Simulation summary

Heusler LuPd2In [Fm-3m] by phonons alone in r2SCAN, at 300 K -> mean free path of electrons at 300 K in r2SCAN 7.3 nm
Li₃P₂ [I4/mmm] by phonons alone in r2SCAN, at 300 K -> mean free path of electrons at 300 K in r2SCAN 5.3 nm
LiCu₂ [I4/mmm] by phonons alone in r2SCAN, at 300 K -> mean free path of electrons at 300 K in r2SCAN 22.2 nm
C15 LaRh₂ by phonons alone in r2SCAN, at 300 K -> mean free path of electrons at 300 K in r2SCAN 6.8 nm
CeIrPN [P4/nmm] by phonons alone in r2SCAN, at 300 K -> mean free path of electrons at 300 K in r2SCAN 5.2 nm
KCu4Se3 [P4/mmm] by phonons alone in r2SCAN, at 300 K -> mean free path of electrons at 300 K in r2SCAN 4.3 nm
RhCu7Be8 [Pm-3m] by phonons alone in r2SCAN, at 300 K -> mean free path of electrons at 300 K in r2SCAN 9.0 nm
ThPo [Pm-3m] by phonons alone in r2SCAN, at 300 K -> mean free path of electrons at 300 K in r2SCAN 24.6 nm
MgAu₃ [P6₃/mmc] by phonons alone in r2SCAN, at 300 K -> mean free path of electrons at 300 K in r2SCAN 16.2 nm
NaHo₃Ni₄B₁₆ [I4̄m2] by phonons alone in r2SCAN, at 300 K -> mean free path of electrons at 300 K in r2SCAN 13.4 nm
Ni₂AlSi [P6₃/mmc] by phonons alone in r2SCAN, at 300 K -> mean free path of electrons at 300 K in r2SCAN 20.2 nm
LaIr2B2C [I4/mmm] by phonons alone in r2SCAN, at 300 K -> mean free path of electrons at 300 K in r2SCAN 8.9 nm
Ta₂ReTc [Fm3̄m] by phonons alone in r2SCAN, at 300 K -> mean free path of electrons at 300 K in r2SCAN 48.8 nm
eta-Ti₃N₂ [R3̄m] by phonons alone in r2SCAN, at 300 K -> mean free path of electrons at 300 K in r2SCAN 5.5 nm
LiYTl₂ [Fm3̄m] by phonons alone in r2SCAN, at 300 K -> mean free path of electrons at 300 K in r2SCAN 9.9 nm
SrZnAl₂Si [I4mm] by phonons alone in r2SCAN, at 300 K -> mean free path of electrons at 300 K in r2SCAN 8.6 nm
Y3CdO [Pm-3m] by phonons alone in r2SCAN, at 300 K -> mean free path of electrons at 300 K in r2SCAN 10.0 nm
LaMgSiB₃ [P4/mmm] by phonons alone in r2SCAN, at 300 K -> mean free path of electrons at 300 K in r2SCAN 21.5 nm
PtTe [R3̄m] by phonons alone in r2SCAN, at 300 K -> mean free path of electrons at 300 K in r2SCAN 6.4 nm
ThZnSi [P6₃/mmc] by phonons alone in r2SCAN, at 300 K -> mean free path of electrons at 300 K in r2SCAN 19.1 nm
ThAsS [P4/nmm] by phonons alone in r2SCAN, at 300 K -> mean free path of electrons at 300 K in r2SCAN 5.9 nm
LuPd₂Au [P4/mmm] by phonons alone in r2SCAN, at 300 K -> mean free path of electrons at 300 K in r2SCAN 57.7 nm
Ca₃AlN [Pm3̄m] by phonons alone in r2SCAN, at 300 K -> mean free path of electrons at 300 K in r2SCAN 6.2 nm
Ba₂Pd [R3̄m] by phonons alone in r2SCAN, at 300 K -> mean free path of electrons at 300 K in r2SCAN 17.7 nm